According to HSE06, interstitial H near the Si0.5Ge0.5/Si(001) heterointerface, Si0.5Ge0.5 coherent with the Si substrate (7.4 Å deep in Si0.5Ge0.5 (interface 1), coordination 1 Ge + 1 Si in charge state +1, 1 Si in charge state -1) (remark: one site in one model; one charge is only metastable; this method missed its lab check) has an E_t − E_v (0/-1), Si0.5Ge0.5 of -0.07 eV, a (0/-1) charge transition level below the CBM of Si0.5Ge0.5 of 0.80 eV, a thermodynamic charge-state transition energy (0/-1) from the top of the silicon valence band of 0.44 eV and a trap level depth E_c − E_t for the 0/-1 transition, relative to E_c of silicon of 0.68 eV.

According to TASK, V_O near the interface of SiO2 on Si0.5Ge0.5(001), Si0.5Ge0.5 lattice-matched in plane to Si (site in the amorphous SiO2 film, 2.1 Å off interface 2, CN = 2 (Si)) (remark: one site in one model; one charge is only metastable; the defect moves or rebonds away from this site; the same calculation in HSE06 missed its lab check) has an E_t − E_v (+2/+1), Si0.5Ge0.5 of -1.08 eV, an E_t − E_v (+2/0), Si0.5Ge0.5 of -1.54 eV and an E_t − E_v (+1/0), Si0.5Ge0.5 of -2.00 eV.

According to HSE06, a Si-centred dangling bond with mixed Si₂Ge back-bonding in HfO2/SiO2/Si0.5Ge0.5(001) strained to Si (lower Si0.5Ge0.5 (001) face against SiO2, interface 4, 0.6 Å into Si0.5Ge0.5) (remark: one site in one model; this method failed its lab check on Si and SiC) has an E_t − E_v (0/-1), Si0.5Ge0.5 of 0.29 eV, a (0/-1) charge transition level below the CBM of Si0.5Ge0.5 of 0.44 eV, an ε(0/-1) − E_VBM, a-HfO2 of 4.03 eV, a thermodynamic transition level (0/-1), energy below the conduction band minimum of amorphous HfO2 of 1.53 eV, an ε(0/-1) − E_VBM, a-SiO2 of 4.58 eV and a thermodynamic transition level (0/-1), energy below the conduction band minimum of amorphous SiO2 of 2.89 eV.